Calculated properties

Q: What does rVV10 give for Al substituting for Hf in HfS3 (P21/m) (1 in 8)?
A: The substitutional energy is 3.45 eV.

Q: What does MS-PBEl give for Nb substituting for Ta in Ti3TaC2N2 (R-3m) (1 in 4) (remark: doubtful: it includes the strain energy of another functional's geometry)?
A: The substitutional energy is 0.08 eV.

Task: estimate the DFT-LDA result for In_Si in SiBiSe3 (No. 148) (1 in 6) (remark: doubtful: it includes the strain energy of another functional's geometry).
Answer: substitutional energy 0.78 eV

Q: What does HSE06 hybrid DFT give for Si_Co in C15 NbCo2 (1 in 16)?
A: The substitutional energy is -3.33 eV.

Task: estimate the DFT-LDA result for S substituting for P (6-fold site) in KZn4P3 (R-3m) (1 in 12) (remark: doubtful: it includes the strain energy of another functional's geometry).
Answer: substitutional energy -0.44 eV

Task: estimate the r2SCAN meta-GGA result for S_Sb (next to 4 Ga) in Ga3Al2P3Sb2 (No. 160) (1 in 8).
Answer: substitutional energy -0.33 eV

Task: estimate the DFT (PBEsol) result for Bi_Sn (site 2 of 2) in MgSn4Se5 (No. 12) (1 in 12).
Answer: substitutional energy 0.65 eV

Q: What does r2SCAN+D3(BJ) give for Ge_As in K2NaInAs2 (No. 15) (1 in 8) (remark: doubtful: it includes the strain energy of another functional's geometry)?
A: The substitutional energy is 1.77 eV.

Q: What does DFT (PBEsol) give for Cl_F (site 3 of 3) in Cs3CuF6 (No. 2) (1 in 18)?
A: The substitutional energy is 1.66 eV.

Task: estimate the DFT (PBEsol) result for Ga_Sn (site 1 of 3) in CaNb6Sn6 (No. 191) (1 in 12).
Answer: substitutional energy 0.44 eV

Task: estimate the DFT-LDA result for B substituting for C in Si4CGe3 (I-42m) (1 in 8) (remark: doubtful: it includes the strain energy of another functional's geometry).
Answer: substitutional energy -0.12 eV

Task: estimate the HSE06 hybrid DFT result for Fe_Ru in Ca2RuNiGe2 (No. 115) (1 in 4) (remark: doubtful: it includes the strain energy of another functional's geometry).
Answer: substitutional energy 0.81 eV

Task: estimate the DFT (PBEsol) result for Zn_Al in TaFe2Al (No. 123) (1 in 8).
Answer: substitutional energy 1.24 eV

Task: estimate the DFT (PBEsol) result for Pd_Pt in NbMo5Pt2 (No. 115) (1 in 8).
Answer: substitutional energy 0.77 eV

Task: estimate the BEEF-vdW result for In_Zn in BaZn3P3 (No. 223) (1 in 12) (remark: doubtful: it includes the strain energy of another functional's geometry).
Answer: substitutional energy 0.29 eV

Q: What does HSE06 hybrid DFT give for Pt substituting for Rh (11-fold site) in ScRh6P4 (P-6) (1 in 18)?
A: The substitutional energy is 0.70 eV.

Q: What does DFT-LDA give for Se_F (2-fold site) in PdAgF4 (No. 15) (1 in 16) (remark: doubtful: it includes the strain energy of another functional's geometry)?
A: The substitutional energy is 1.87 eV.

Task: estimate the DFT-LDA result for Nb_W (site 1 of 3) in Ta3W3Mo (No. 8) (1 in 12) (remark: doubtful: it includes the strain energy of another functional's geometry).
Answer: substitutional energy 0.04 eV

Q: What does SevenNet-0 (machine-learned potential) give for Pb_Ag in Ag3VS3Se (No. 160) (1 in 12)?
A: The substitutional energy is -0.42 eV.

Q: What does PET-OMat-S (machine-learned potential) give for Ga_Al in Zr5Cu2Al (No. 12) (1 in 4)?
A: The substitutional energy is -0.07 eV.

Task: estimate the r2SCAN meta-GGA result for Zn_Ag (site 1 of 2) in BeAg2SiTe4 (No. 82) (1 in 16) (remark: doubtful).
Answer: substitutional energy 0.55 eV

Q: What does DFT-LDA give for Cl_C in MgHf2C (No. 160) (1 in 7) (remark: doubtful: it includes the strain energy of another functional's geometry)?
A: The substitutional energy is 1.04 eV.

Q: What does r2SCAN meta-GGA give for F_Cl in a sheet of CdClI (1 in 12)?
A: The substitutional energy is -1.42 eV.

Q: What does SevenNet-0+D3(BJ) (machine-learned potential) give for F_O (site 3 of 3) in MgY2HfO6 (No. 14) (1 in 24)?
A: The substitutional energy is 1.26 eV.